Calculations on a polar Pca2_1 HfO2(001) slab between the O faces of two IrO2(100) electrodes shorted together (8 cation planes thick, rutile IrO2 strained to fit the film, abrupt single-domain model, polarization counted from cubic fluorite, polarized from bottom to top, with one O moved from the film's outermost layer into the electrode at the bottom interface, one per 79 Å², neutral cell, planes counted from the interface that the polarization points away from) with r2SCAN+rVV10 (remark: not checked against measurements; the electrode is strained by up to 5.1%; the film became distorted at an interface) yield a polar cation–anion offset (out of plane, cation plane no. 2) of 0.12 Å, a polar cation–anion offset (out of plane, cation plane no. 3) of 0.20 Å, a polar cation–anion offset (out of plane, cation plane no. 4) of 0.21 Å, a polar cation–anion offset (out of plane, cation plane no. 5) of 0.21 Å, a polar cation–anion offset (out of plane, cation plane no. 6) of 0.20 Å and a polar cation–anion offset (out of plane, cation plane no. 7) of 0.20 Å. With r2SCAN+rVV10, we obtain for a short-circuited Mo(110)/Hf0.5Zr0.5O2(001)/Mo(110) capacitor with a polar Pca2_1 film (8 cation planes thick, ordered alloy, bcc Mo strained to fit the film, single domain, polarization counted from cubic fluorite, with Ge in place of all the outermost cations at its top interface, polarized toward the top interface, planes counted from the interface that the polarization points away from) (remark: not checked against measurements; an interface reacted) a polar cation–anion offset (out of plane, cation plane no. 2) of 0.25 Å, a polar cation–anion offset (out of plane, cation plane no. 3) of 0.26 Å, a polar cation–anion offset (out of plane, cation plane no. 4) of 0.27 Å, a polar cation–anion offset (out of plane, cation plane no. 5) of 0.27 Å, a polar cation–anion offset (out of plane, cation plane no. 6) of 0.27 Å and a polar cation–anion offset (out of plane, cation plane no. 7) of 0.28 Å. Calculations on ferroelectric orthorhombic (Pca2_1) Hf0.5Zr0.5O2(111) sandwiched between short-circuited Pt(111) electrodes (6 cation planes thick, ordered alloy, fcc Pt strained to fit the film, abrupt single-domain model, polarization counted from cubic fluorite, with Al in place of all the outermost cations and 1/2 O removed for each outermost cation at its top interface, polarized away from the top interface, planes counted from the interface that the polarization points away from) with r2SCAN+rVV10 (remark: not checked against measurements; an electrode reconstructed) yield a polar cation–anion offset (out of plane, cation plane no. 2) of 0.16 Å, a polar cation–anion offset (out of plane, cation plane no. 3) of 0.17 Å, a polar cation–anion offset (out of plane, cation plane no. 4) of 0.17 Å, a polar cation–anion offset (out of plane, cation plane no. 5) of 0.16 Å and a polar cation–anion offset (out of plane, cation plane no. 6) of 0.23 Å. Calculations on a shorted capacitor of polar (Pca21) HfO2 (001) between W(110) electrodes (8 cation planes thick, bcc W strained to fit the film, abrupt single-domain model, polarization counted from cubic fluorite, with 1/2 O added for each outermost cation at its top interface, polarized toward the top interface, planes counted from the interface that the polarization points away from) with r2SCAN+rVV10 (remark: not checked against measurements) yield a polar cation–anion offset (out of plane, cation plane no. 2) of 0.28 Å, a polar cation–anion offset (out of plane, cation plane no. 3) of 0.30 Å, a polar cation–anion offset (out of plane, cation plane no. 4) of 0.30 Å, a polar cation–anion offset (out of plane, cation plane no. 5) of 0.30 Å, a polar cation–anion offset (out of plane, cation plane no. 6) of 0.30 Å and a polar cation–anion offset (out of plane, cation plane no. 7) of 0.30 Å. With r2SCAN+rVV10, we obtain for wurtzite AlN(0001) sandwiched between short-circuited Ru(0001) electrodes (8 cation planes thick, hcp Ru strained to fit the film, abrupt single-domain model, with 1/3 N removed for each outermost cation at its top interface, polarized away from the top interface, planes counted from the interface that the polarization points away from) (remark: not checked against measurements) a polar cation–anion offset (out of plane, cation plane no. 2) of 0.59 Å, a polar cation–anion offset (out of plane, cation plane no. 3) of 0.60 Å, a polar cation–anion offset (out of plane, cation plane no. 4) of 0.60 Å, a polar cation–anion offset (out of plane, cation plane no. 5) of 0.60 Å, a polar cation–anion offset (out of plane, cation plane no. 6) of 0.60 Å and a polar cation–anion offset (out of plane, cation plane no. 7) of 0.60 Å.